compound & space group & case & method & remark & formation energy [eV] \\
\hline
Ta6PtSn & Pm-3 & neutral Pt-on-Sn antisite, 32-atom cell, from the pure elements & vdW-DF-cx & doubtful: it includes the strain energy of another functional's geometry & -1.92 \\
ZnCu$_{5}$O$_{8}$ & #216 & neutral copper-site vacancy ($\mathrm{V_{Cu}}$) (4-fold site), 28-atom host supercell, chemical potentials taken from the elemental phases & PBEsol & - & 2.52 \\
Pt$_{2}$CoFe & #139 & neutral cobalt antisite on the iron site ($\mathrm{Co_{Fe}}$), 32-atom host supercell, chemical potentials taken from the elemental phases & PET-OMat-S (machine-learned potential) & - & 0.37 \\
SnBa$_{2}$Te$_{3}$ & #164 & neutral tin-site vacancy ($\mathrm{V_{Sn}}$), 24-atom host supercell, chemical potentials taken from the elemental phases & LDA & doubtful: it includes the strain energy of another functional's geometry & 2.89 \\
Sr5Pd2Sn & Fmmm & neutral Sr vacancy (3-fold site), 32-atom cell, from the pure elements & PBEsol & - & 1.65 \\
PtIrBa$_{2}$Ge & #129 & neutral iridium-site vacancy ($\mathrm{V_{Ir}}$), 30-atom host supercell, chemical potentials taken from the elemental phases & r2SCAN+SOC & - & 1.15 \\
Mo$_{3}$TiTe$_{8}$ & #25 & neutral molybdenum-site vacancy ($\mathrm{V_{Mo}}$) (site 2 of 3), 24-atom host supercell, chemical potentials taken from the elemental phases & LDA & doubtful: it includes the strain energy of another functional's geometry & 3.09 \\
AlGa$_{2}$BAs$_{4}$ & #111 & neutral arsenic-site vacancy ($\mathrm{V_{As}}$), 64-atom host supercell, chemical potentials taken from the elemental phases & r²SCAN & doubtful & 2.97 \\
AlB$_{2}$P$_{2}$As & #36 & neutral boron antisite on the arsenic site ($\mathrm{B_{As}}$), 72-atom host supercell, chemical potentials taken from the elemental phases & HSE06 & doubtful: it includes the strain energy of another functional's geometry & 2.76 \\
Rh$_{6}$ScAs$_{4}$ & #187 & neutral arsenic-site vacancy ($\mathrm{V_{As}}$) (9-fold site), 33-atom host supercell, chemical potentials taken from the elemental phases & PBEsol & - & 2.64 \\
Al$_{5}$GaAs$_{2}$Sb$_{4}$ & #156 & neutral arsenic-site vacancy ($\mathrm{V_{As}}$) (site 2 of 2), 48-atom host supercell, chemical potentials taken from the elemental phases & PET-OMat-S (machine-learned potential) & - & 3.70 \\
Sr2Pd3AgBi4 & P-4m2 & neutral Pd-on-Bi antisite (site 3 of 3), 30-atom cell, from the pure elements & r2SCAN+D3(BJ)-ATM+SOC & doubtful: it includes the strain energy of another functional's geometry & 1.47 \\
MoTa$_{3}$ & #225 & neutral tantalum antisite on the molybdenum site ($\mathrm{Ta_{Mo}}$), Ta-rich limit, 32-atom supercell & OFR2 & - & -0.01 \\
BaCu2O4 & I41/a & neutral Ba vacancy, 28-atom cell, from the pure elements & r²SCAN & - & 9.60 \\
SrCaIr2Si2 & P4mm & neutral Ca vacancy, 24-atom cell, from the pure elements & PET-MAD-S 1.6 (machine-learned potential) & - & 2.00 \\
NbBe$_{12}$ & #139 & neutral beryllium-site vacancy ($\mathrm{V_{Be}}$) (12-fold site), Nb-rich limit, 52-atom supercell & r²SCAN & - & 1.55 \\
Al$_{5}$Rh$_{4}$Ir & #123 & neutral aluminum-site vacancy ($\mathrm{V_{Al}}$) (site 2 of 3), 40-atom host supercell, chemical potentials taken from the elemental phases & LDA & doubtful: it includes the strain energy of another functional's geometry & 2.71 \\
CuLuO$_{2}$ & #194 & neutral interstitial helium ($\mathrm{He_{i}}$), 32-atom host supercell, chemical potentials taken from the elemental phases & PET-OMat-S (machine-learned potential) & - & 0.48 \\
HfScBa$_{2}$O$_{6}$ & #225 & neutral oxygen-site vacancy ($\mathrm{V_{O}}$), 30-atom host supercell, chemical potentials taken from the elemental phases & PBEsol & - & 0.49 \\
Cu$_{3}$K$_{2}$Ge$_{5}$O$_{14}$ & #2 & neutral oxygen-site vacancy ($\mathrm{V_{O}}$) (site 1 of 7), 48-atom host supercell, chemical potentials taken from the elemental phases & SevenNet-l3i5 (machine-learned potential) & - & 2.42 \\
Sn2Ge5Se3Te4 & P1 & neutral Sn vacancy (next to 2 Se and 4 Te), 28-atom cell, from the pure elements & PBEsol & - & 1.08 \\
copper germanium telluride & #9 & neutral interstitial hydrogen ($\mathrm{H_{i}}$), 36-atom host supercell, chemical potentials taken from the elemental phases & HSE06 & doubtful: it includes the strain energy of another functional's geometry & 1.59 \\
Al$_{3}$CuAuNiZr$_{3}$ & #143 & neutral aluminum-site vacancy ($\mathrm{V_{Al}}$), 27-atom host supercell, chemical potentials taken from the elemental phases & PBEsol & - & 3.13 \\
HfZr2MoN4 & P3m1 & neutral Hf vacancy, 32-atom cell, from the pure elements & HSE06 & doubtful: it includes the strain energy of another functional's geometry & 1.77 \\
TiIr2Ga & I4/mmm & neutral B interstitial, 32-atom cell, from the pure elements & PET-MAD-S 1.6 (machine-learned potential) & - & 2.06 \\
Mg3Y4Ru2 & P2/m & neutral Mg-on-Ru antisite, 36-atom cell, from the pure elements & TM & doubtful: it includes the strain energy of another functional's geometry & 0.60 \\
Rh3NiAl4 & P4/mmm & neutral Al-on-Ni antisite, 32-atom cell, from the pure elements & LDA & doubtful: it includes the strain energy of another functional's geometry & 1.53 \\
RbCsHOCl & #8 & neutral hydrogen-site vacancy ($\mathrm{V_{H}}$), 30-atom host supercell, chemical potentials taken from the elemental phases & r²SCAN & - & 2.73 \\
Ni3AgCu4 & Pmm2 & neutral Ni vacancy (next to 6 Cu and 6 Ni), 32-atom cell, from the pure elements & r²SCAN & - & 1.51 \\
Zn$_{2}$Hg$_{2}$Se$_{3}$Te & #115 & neutral selenium antisite on the tellurium site ($\mathrm{Se_{Te}}$), 32-atom host supercell, chemical potentials taken from the elemental phases & r2SCAN+D4 & - & -0.28 \\
Zr$_{2}$Hf$_{3}$SSe$_{9}$ & #156 & neutral zirconium antisite on the hafnium site ($\mathrm{Zr_{Hf}}$) (site 1 of 3), 45-atom host supercell, chemical potentials taken from the elemental phases & r2SCAN+D3(BJ) & - & -0.05 \\
Cs2SnHg2Te4 & P-1 & neutral Hg-on-Sn antisite, 36-atom cell, from the pure elements & LDA & doubtful: it includes the strain energy of another functional's geometry & 0.69 \\